First-principles data

When La12CoNi9Ir2Al12 in Pm is calculated with r²SCAN+rVV10, the bulk modulus B0 is 72 GPa. We ran DFT (r2SCAN) on HfI8Zr in #2 and found that its density is 4.86 g/cc, its E_compound − E_competing phases is 1 meV per atom and its E_coh per atom is 3.28 eV per atom. When As2Ca4Ga2S3 in #166 is calculated with DFT (r2SCAN), the density is 3.58 g/cc, the E_compound − E_competing phases is 1 meV per atom and the E_coh per atom is 4.30 eV per atom. We ran DFT (r2SCAN) on O2SrZn in #123 and found that its net spin moment is 0.00 μB per atom. When a (110)-oriented NbO-type MoN surface is calculated with DFT (r2SCAN), the surface energy per unit area is 1.92 J/m^2. When AgCdCuGeS4 in #82 is calculated with HSE06+D3, the theoretical lowest direct bandgap is 1.94 eV, the bandgap calculated with spin–orbit coupling (SOC) is 1.94 eV, the density is 4.87 g/cc and the E_compound − E_competing phases is 0 meV per atom. When Ba2MgPt2Zn in P-4m2 is calculated with DFT (r2SCAN), the bulk modulus B0 is 37 GPa. When Ba4Ti6HO13 in I4/mmm is calculated with DFT (r2SCAN), the density is 5.71 g/cc, the E_compound − E_competing phases is 35 meV per atom, the E_coh per atom is 6.23 eV per atom and the DOS at the Fermi level is 0.15 per eV per atom. We ran r²SCAN+rVV10 on Li11RbS16Sb3Ta in #4 and found that its density is 2.76 g/cc, its E_compound − E_competing phases is 32 meV per atom and its E_coh per atom is 3.71 eV per atom. We ran DFT (r2SCAN) on AsCa6GeN2 in #136 and found that its density is 3.20 g/cc, its E_compound − E_competing phases is 12 meV per atom, its E_coh per atom is 3.95 eV per atom and its DOS at the Fermi level is 0.40 per eV per atom. When La5Ga3Ti3O18 in C2/m (ion: Cu, by: interstitial, directions: 1) is calculated with HSE06 (on a learned potential's structures, which DFT didn't relax again where its forces were small, with any size correction from that potential's own relaxations, and in HSE06's lattice) (remark: here with no correction for the supercell's size), the HSE06 migration barrier of interstitial Cu along the lowest-energy path is 4.53 eV. When N2Tc in #205 is calculated with DFT (r2SCAN) (remark: the magnetic order is undecided), the net spin moment is 0.94 μB per atom.